Compound & Symmetry & Case & Method & Remark & Result \\
\hline
MoC & P-6m2 & Os migration by the vacancy mechanism, on Mo's site, paired with a vacancy of Mo & PBEsol on r2SCAN geometries & not checked against measurements & vacancy–solute binding energy, positive for attraction 0.28 eV \\
adsorbed atomic H on Al-terminated Al3Ta(110) precovered with 6.5 × 10¹⁴ I atoms/cm² & - & 1.4 nm² cell & rev-vdW-DF2 & the surface itself rearranges; the layer rearranges into a lower form than its reference & d_min(H–Ta), adsorbate H to surface Ta 1.84 Å; d_min(H–Al), adsorbate H to surface Al 1.97 Å \\
a single Mg adatom at a B step (with a triangular microfacet) of Zn(0001) & - & - & transition-state theory on RPBE with r2SCAN+rVV10's prefactor & the same calculation in r2SCAN+rVV10 missed its lab check on barriers & k_edge per path for hopping along the step foot (T = 25 °C) 3.8e+09 s⁻¹; k_edge per path for hopping along the step foot (T = 100 °C) 1.5e+10 s⁻¹; k_edge per path for hopping along the step foot (T = 250 °C) 6.9e+10 s⁻¹ \\
In-Ga-O in the amorphous phase (In:Ga at. ratio 3:1) & - & O atom (bonded to 4 In; 2.39 Å from the defect) at an O vacancy with one H 3.2 Å away (charge -1; as H on metal; the missing O was bonded to 4 In; the metals nearest to the vacant site are In at 1.8 Å, In at 1.8 Å, In at 2.4 Å, In at 3.8 Å and In at 3.8 Å) & LAK on r2SCAN geometries & such values missed their lab check; a learned potential made the glass; metals trap two of the electrons, and in HSE06 such forms are almost never as stable as charge +1 & ¹⁷O QCC (C_Q) -2.39 MHz \\
amorphous phase of In-Ga-Zn-O with 3:2:1 cation stoichiometry & - & O atom (neighbours Ga at 1.81 Å (which has 4 O), Zn at 2.06 Å (5 O), In at 2.23 Å (6 O), In at 2.31 Å (6 O); 2.72 Å from the defect) at an O vacancy (charge +2; the missing O was bonded to 1 In, 2 Ga and 1 Zn; nearest metals Zn at 2.4 Å, Ga at 2.5 Å, In at 2.8 Å, Ga at 2.9 Å and Ga at 3.5 Å) & r2SCAN with half a core hole & such values missed their lab check; a learned potential made the glass & O K-edge absorption onset shift relative to the same atom without the defect -0.02 eV; centre-of-gravity shift of the O K-edge absorption spectrum with respect to the same atom in the defect-free cell -0.09 eV \\
WC & P-6m2 & Pt on W's site & PBEsol on r2SCAN geometries & not checked against measurements & solution energy of Pt relative to bulk Pt and bulk W 3.26 eV \\
Ga-Zn-O in the amorphous phase (Ga:Zn at. ratio 1:1) & - & Zn atom (bonded to 4 O; 2.87 Å from the defect) at an O vacancy holding two H (charge 0; as two H on metals; the missing O was bonded to 2 Ga and 1 Zn; nearest metals Ga at 1.8 Å, Ga at 1.9 Å, Zn at 2.4 Å, Zn at 2.6 Å and Ga at 3.4 Å) & HSE06 on r2SCAN geometries & such values missed their lab check; a learned potential made the glass; includes a lasting rearrangement of the glass; the sign means little, as η is near 1 & ⁶⁷Zn quadrupole coupling constant (C_Q) -37.8 MHz \\
reaction CCCHCC* → CCHCC* + C* on Al/Cu-terminated θ-CuAl2(101) & - & - & rev-vdW-DF2 & this method missed its lab check; the saddle has no imaginary mode on a rigid slab; the barrier may be too low, as DFT didn't follow the whole path & barrier height from the adsorbed reactant to the transition state 1.74 eV \\